Simulation summary

Formula & Space group & Case & Theory & Remark & Result \\
\hline
BaTl2O4 & Cmcm & +0.5% uniaxial strain along [001] & r2SCAN & - & total energy per atom referenced to zero strain 0.097 meV/atom; uniaxial normal stress (compression negative) 0.481 GPa \\
Mo$_{3}$S$_{4}$ & R$\bar{3}$, rhombohedral & -2.25% [1$\bar{1}$00] uniaxial strain, lateral dimensions fixed & non-SCC DFTB+LJ (tight binding) & doubtful: it relaxed to a cell whose proportions differ from the given one's by over 8% & total energy per atom referenced to zero strain 6.615 meV/atom; uniaxial normal stress (compression negative) -4.280 GPa \\
RuCo$_{5}$Cu$_{2}$ & Immm, orthorhombic & shear strain of +1.5% between the [001] and [100] directions & MACE-MPA-0 (machine-learned potential) & - & total energy per atom referenced to zero strain 1.011 meV/atom; shearing stress (τ) 1.856 GPa \\
Zn2Sn2BiAsSb2 & P1 & +2.4% uniaxial strain along [001] & SevenNet-l3i5 (machine-learned potential) & - & total energy per atom referenced to zero strain 1.938 meV/atom; uniaxial normal stress (compression negative) 0.822 GPa \\
Zn$_{3}$Sb$_{2}$ & C2/m, monoclinic & +2.4% equibiaxial strain in (010), other strain components zero & LDA & - & total energy per atom referenced to zero strain 11.09 meV/atom; half-trace of the in-plane stress tensor (compression negative) 3.055 GPa \\
phi-AgIn2 & I4/mcm & +1.5% uniaxial strain along [110] & MACE-MPA-0 (machine-learned potential) & - & total energy per atom referenced to zero strain 0.473 meV/atom; uniaxial normal stress (compression negative) 0.428 GPa \\
wurtzite ZnSe & - & -3% uniaxial deformation along [11$\bar{2}$0] & PET-MAD-S 1.6 (machine-learned potential) & - & total energy per atom referenced to zero strain 5.413 meV/atom; uniaxial normal stress (compression negative) -2.535 GPa \\
Ag4Cd2SiGeS8 & Pm & -2% biaxial strain in the (001) plane & PBEsol & - & total energy per atom referenced to zero strain 4.264 meV/atom; half-trace of the in-plane stress tensor (compression negative) -1.468 GPa \\